| crystal | case | method | remark | result |
|---|---|---|---|---|
| amorphous Ga-Zn oxide (Ga:Zn = 1:1) | O atom (bonded to 2 Ga and 1 Zn; 3.69 Å from the defect) at interstitial H (charge -1; as H on metal; nearest metals Zn at 1.6 Å, Ga at 1.8 Å, Zn at 2.4 Å, Ga at 3.0 Å and Zn at 3.1 Å) | LAK on r²SCAN geometries | such values missed their lab check; a learned potential made the glass; usually not the lowest form at this charge; the sign means little, as η is near 1 | ¹⁷O NMR quadrupolar coupling parameter C_Q 3.64 MHz |
| non-crystalline In-Ga oxide of metal composition In:Ga = 1:5 | O atom (bonded to 1 In and 2 Ga at 1.85 to 2.18 Å), defect-free, quenched sample 6 | LAK on r²SCAN geometries | such values missed their lab check; a learned potential made the glass | ¹⁷O NMR quadrupolar coupling parameter C_Q 5.04 MHz |
| non-crystalline Ga-Zn oxide of metal composition Ga:Zn = 5:1 | O atom (bonded to 3 Ga at 1.84 to 1.94 Å), defect-free, quenched sample 6 | LAK on r²SCAN geometries | such values missed their lab check; a learned potential made the glass | ¹⁷O NMR quadrupolar coupling parameter C_Q 5.57 MHz |
| amorphous In-Ga oxide (In:Ga = 1:2) | O atom (bonded to 1 In and 2 Ga at 1.85 to 2.10 Å), defect-free, quenched sample 6 | r²SCAN with semicore states | such values missed their lab check; a learned potential made the glass | ¹⁷O NMR quadrupolar coupling parameter C_Q 4.07 MHz |
| amorphous In-Ga-Zn-O (In:Ga:Zn = 3:1:1) | O atom (bonded to 3 In and 1 Zn; 2.99 Å from the defect) at an O vacancy holding one H (charge +1; as H on metal; the missing O was bonded to 2 In and 1 Ga; nearest metals Ga at 1.8 Å, In at 2.1 Å, In at 2.6 Å, In at 3.2 Å and In at 3.7 Å) | r2SCAN | such values missed their lab check; a learned potential made the glass | ¹⁷O NMR quadrupolar coupling parameter C_Q 2.31 MHz; EFG asymmetry parameter η 0.27 |
| amorphous In-Ga-Zn-O (In:Ga:Zn = 4:1:1) | O atom (bonded to 1 In, 1 Ga and 1 Zn; 2.80 Å from the defect) at an O vacancy holding two H (charge 0; as two H on metals; the missing O was bonded to 3 In; nearest metals In at 2.1 Å, In at 2.2 Å, In at 2.2 Å, In at 3.0 Å and In at 3.4 Å) | HSE06 on r²SCAN geometries | such values missed their lab check; a learned potential made the glass | ¹⁷O NMR quadrupolar coupling parameter C_Q 4.62 MHz |
| amorphous In-Ga-Zn-O (In:Ga:Zn = 1:2:1) | O atom (bonded to 2 In, 1 Ga and 1 Zn at 2.12 to 2.22 Å), defect-free, quenched sample 6 | LAK on r²SCAN geometries | such values missed their lab check; a learned potential made the glass | ¹⁷O NMR quadrupolar coupling parameter C_Q 4.10 MHz |
| non-crystalline In-Ga oxide of metal composition In:Ga = 1:1 | O atom (bonded to 2 In and 2 Ga at 1.94 to 2.24 Å), defect-free, quenched sample 5 | r²SCAN with semicore states | such values missed their lab check; a learned potential made the glass | ¹⁷O NMR quadrupolar coupling parameter C_Q 3.39 MHz |